Computed values

## MgZnSe2 (P-4m2), Sc on Zn's site, an ordered alloy
r2SCAN+rVV10 results
Sc–Se nearest-neighbour bond length for charge 0: 2.65 angstrom
Sc displacement from the ideal lattice site, charge state 0: 0.01 angstrom